Calculated properties

compound, symmetry, case, functional, remark, result
a-HfO2 with an OH site density of 6.7 sites/nm², -, "reaction Ru(C6H6)(chd) → Ru(C6H6)* + chd (Ru(C6H6)(chd) = (benzene)(1,3-cyclohexadiene)ruthenium), surface cell area 1.19 nm²", r2SCAN+rVV10, not checked against measurements; one patch of a glass that a learned potential made, ΔE_rxn (separated reactants → adsorbed products) 1.02 eV; ΔEr for non-interacting reactants going to non-interacting products 1.81 eV; desorption energy of the gaseous by-product 0.78 eV
amorphous InGaZnO4 generated with a cooling rate of 270 K/ps, -, "In atom (neighbours O at 2.04, 2.12, 2.16, 2.20, 2.27 and 2.36 Å; nearest metal Ga at 3.11 Å), quenched structure 5, no defects", HSE06 ΔSCF on r2SCAN geometries, not checked against measurements; a learned potential made the glass, "In 3d chemical shift in binding energy, referenced to the average of all In sites in the defect-free film -0.19 eV"
Ta(HBr)(NH)Br adsorbed on N-terminated ε-TaN(10-11), -, -, rev-vdW-DF2, -, intra-adsorbate Ta–N bond length 2.00 Å; intra-adsorbate N–H bond length 1.03 Å
reaction Mo(C6H6)2* + O* → Mo(C6H6)* + cyclo[CH(O)CHCHCHCHCH]* on Mo(110), -, -, r2SCAN+rVV10//rev-vdW-DF2, this method puts whole depositions too far uphill, ΔE of reaction with adsorbates at infinite separation -1.69 eV
wurtzite GaN, P63mc, "interstitial Rh, net spin 1 μB at charge +2 and 2 μB at charge +1", HISS, such values missed their lab check, "Franck–Condon energy EFC in final charge state +2, from the ground-state geometry of initial charge state +1 0.90 eV; Huang–Rhys S of the final charge state +2 after a vertical transition at the geometry of charge state +1 24; effective phonon energy ħΩ in charge state +2, along the +2/+1 configuration coordinate 33 meV; Franck–Condon energy EFC in final charge state +1, from the ground-state geometry of initial charge state +2 0.94 eV; Huang–Rhys S of the final charge state +1 after a vertical transition at the geometry of charge state +2 26; effective phonon energy ħΩ in charge state +1, along the +2/+1 configuration coordinate 32 meV"
PdGa5, I4/mcm, DFT-r2SCAN optimised crystal structure, r2SCAN + Boltzmann transport with a constant mean free path, "this method missed its lab check; the bands' parts of the mean Hall coefficient nearly cancel, so unequal scattering could change even its sign; so anisotropic that a polycrystal's value can lie far from the mean", "low-field ordinary Hall constant at 295 K for a field applied along the a direction (positive if hole-like) 2.79 ×10⁻¹⁰ m³/C; low-field ordinary RH (295 K, H ∥ c) 1.68 ×10⁻¹⁰ m³/C; orientation-averaged normal Hall coefficient at 295 K (low field, negative for n-type conduction) 2.42 ×10⁻¹⁰ m³/C"
gaseous FeOF⁺, -, "quintet, cation of: fluorooxoiron", ωB97X-D3(BJ), a ground state's spin is unsure, "harmonic vibrational wavenumber (mode 1 of 3, in increasing order) 229 1/cm; harmonic vibrational wavenumber (mode 2 of 3, in increasing order) 805 1/cm; harmonic vibrational wavenumber (mode 3 of 3, in increasing order) 928 1/cm"
the gas-phase dissociative electron attachment e⁻ + WF5(SMe) → WF4(SMe) + F⁻, -, -, B2GP-PLYP-D3(BJ)//ωB97X-D3(BJ), not checked against measurements, 0 K thermochemical limit for the reaction 0.86 eV
Si, -, "Al_Si–In_Si center, global-minimum configuration found for each charge state", HSE06, -, "transition level ε(-/0) measured from the VBM 0.64 eV; dε(0/-1)/dP, referenced to the VBM -5 meV/GPa; pressure derivative of the (0/-1) level depth below the conduction-band minimum -13 meV/GPa"
bare Rh(111), -, "Si atom (bonded to 4 O) of intact adsorbed Si(OEt)4, coverage 1.01 per nm²", PBEsol ΔSCF on r2SCAN+rVV10 geometries, not checked against measurements; the hole is probably overscreened in this small cell, "core-level Si 2p3/2 binding-energy shift (relative to Si bonded to 4 O in gaseous Si(OEt)4, after adding the adsorbate-free surface's work function) 0.84 eV"
α-cristobalite SiO2(101) surface with 4.9 single silanol groups per nm², -, "Si atom (in C3H9O3Si; bonded to O and 2 C, and to O of the surface) of the adsorbed product of the step O-SiMe3* + O3 → O-SiMe2(OOOMe)* (earlier: SiMe3(NMe2) binds at O-H and loses NMe2 as HNMe2), coverage 0.61 × 10¹⁴ cm⁻²", r2SCAN on r2SCAN+rVV10 geometries, the product may have lower forms, "ground-state q_Bader(Si) 2.98 e; final-state Bader charge of Si, including the core-hole charge 2.51 e; adsorbate's uptake of Bader electrons in response to core ionisation (overstates the charge transfer) 0.21"
gas-phase dissociative ionization e⁻ + SnMe3(CH2tBu) → SnMe3⁺ + CH2tBu + 2 e⁻, -, -, PBE0-D3(BJ)//ωB97X-D3(BJ), not checked against measurements, 0 K thermochemical limit for the reaction 9.06 eV